According to BEEF-vdW, hafnium zirconium molybdenum silicide (HfZr4MoSi4) in P4/m has an electronic DOS in a window of about ±0.2 eV centered on the Fermi energy of 0.499 states/eV per atom.
According to HSE06, Co3In2 intermetallic in P-3m1 has an electronic DOS in a window of about ±0.2 eV centered on the Fermi energy of 0.302 states/eV per atom, a spin polarisation in the vicinity of the Fermi level of -33.07 % and a highest spin moment of any atom of 2.071 μB.
At the r2SCAN+SOC level, ZrAgZn intermetallic in P-62m shows an electronic DOS in a window of about ±0.2 eV centered on the Fermi energy of 0.755 states/eV per atom.
At the HSE06 level, magnesium chromium hydride (MgCrH6) in R-3 shows an electronic DOS in a window of about ±0.2 eV centered on the Fermi energy of 0.058 states/eV per atom, a spin polarisation in the vicinity of the Fermi level of 0.09 % and a highest spin moment of any atom of 2.910 μB.
At the rev-vdW-DF2 level, manganese iron selenide (MnFeSe2) in P-4m2 shows an electronic DOS in a window of about ±0.2 eV centered on the Fermi energy of 0.873 states/eV per atom, a Fermi velocity averaged over the Fermi surface of 2.357 10⁵ m/s, a spin polarisation in the vicinity of the Fermi level of 6.94 % and a highest spin moment of any atom of 1.649 μB.
At the HSE06 level, Pt in R-3m (+1% biaxial strain in the (0001) plane) shows an electronic DOS in a window of about ±0.2 eV centered on the Fermi energy of 1.222 states/eV per atom, a Fermi velocity averaged over the Fermi surface of 5.243 10⁵ m/s, an energy relative to the unstrained structure of 4.114 meV/atom and an average in-plane stress (tensile positive) of 3.833 GPa.
According to LDA, Ti2Rh in I4/mmm (+1.5% uniaxial strain along [001]) has an electronic DOS in a window of about ±0.2 eV centered on the Fermi energy of 0.488 states/eV per atom and a Fermi velocity averaged over the Fermi surface of 4.049 10⁵ m/s.
At the mBEEF level, Pd3Au4 in Immm shows an electronic DOS in a window of about ±0.2 eV centered on the Fermi energy of 0.457 states/eV per atom.
According to r2SCAN+SOC, Ba2PdO2F2 in I4/mmm has an electronic DOS in a window of about ±0.2 eV centered on the Fermi energy of 0.427 states/eV per atom.
According to WC, Ti3Ru2Fe intermetallic in P4/mmm (pressurized to 12 GPa) has an electronic DOS in a window of about ±0.2 eV centered on the Fermi energy of 0.320 states/eV per atom.
According to optB86b-vdW, Fe3Co4Sn2 intermetallic in P-3m1 has an electronic DOS in a window of about ±0.2 eV centered on the Fermi energy of 0.888 states/eV per atom, a spin polarisation in the vicinity of the Fermi level of -54.18 % and a highest spin moment of any atom of 2.819 μB.
According to LDA, GeSbTe3 in R3m ((0001)-plane biaxial strain: +3%) has an electronic DOS in a window of about ±0.2 eV centered on the Fermi energy of 0.675 states/eV per atom.
According to vdW-DF-cx, lanthanum iron iridium silicide (LaFeIrSi2) in I-4m2 has an electronic DOS in a window of about ±0.2 eV centered on the Fermi energy of 0.540 states/eV per atom.
According to vdW-DF-cx, yttrium platinum germanide (YPt2Ge2) in I4/mmm has an electronic DOS in a window of about ±0.2 eV centered on the Fermi energy of 0.535 states/eV per atom.
According to LDA, L12 LuPd3 has an electronic DOS in a window of about ±0.2 eV centered on the Fermi energy of 0.624 states/eV per atom and a Fermi velocity averaged over the Fermi surface of 3.954 10⁵ m/s.
According to PBEsol, L12 NbRu3 (-1.2% uniaxial deformation along [110]) has an electronic DOS in a window of about ±0.2 eV centered on the Fermi energy of 1.103 states/eV per atom, a Fermi velocity averaged over the Fermi surface of 4.824 10⁵ m/s and a uniaxial stress (tension positive) of -4.448 GPa.
According to AM05, zirconium telluride (ZrTe) in P-6m2 (+3% [1-100] uniaxial strain, lateral dimensions fixed) (remark: doubtful: the average over energy may be far from the value at the Fermi level itself, and can even change the other way) has an electronic DOS in a window of about ±0.2 eV centered on the Fermi energy of 0.179 states/eV per atom.
At the SG4 level, yttrium ruthenium tin germanide (Y3RuSn3Ge2) in P-62m (-1.5% uniaxial deformation along [1-100]) shows an electronic DOS in a window of about ±0.2 eV centered on the Fermi energy of 0.521 states/eV per atom.
At the HSE06 level, Y4SeO2 in R-3m ((11-20)-plane biaxial strain: -0.5%) shows an electronic DOS in a window of about ±0.2 eV centered on the Fermi energy of 0.315 states/eV per atom, an energy relative to the unstrained structure of 0.574 meV/atom and an average in-plane stress (tensile positive) of -0.957 GPa.
According to r2SCAN+SOC, Ca2Pd4As3Sb in P-4m2 has an electronic DOS in a window of about ±0.2 eV centered on the Fermi energy of 0.469 states/eV per atom.
At the PBEsol level, titanium indium lead nitride (Ti4InPbN2) in P-6m2 (fixed Ti4InGeN2 cell) shows an electronic DOS in a window of about ±0.2 eV centered on the Fermi energy of 0.648 states/eV per atom.
According to BLYP, Cs2IrCl2Br4 in I4/mmm has an electronic DOS in a window of about ±0.2 eV centered on the Fermi energy of 0.904 states/eV per atom, a spin polarisation in the vicinity of the Fermi level of -57.88 % and a highest spin moment of any atom of 0.493 μB.
At the PBEsol level, BaMg2LaNi intermetallic in P4/mmm shows an electronic DOS in a window of about ±0.2 eV centered on the Fermi energy of 0.637 states/eV per atom.
According to rev-vdW-DF2, palladium gold fluoride (PdAu2F5) in C2/m (+2% uniaxial deformation along [100]) (remark: doubtful) has an electronic DOS in a window of about ±0.2 eV centered on the Fermi energy of 0.430 states/eV per atom.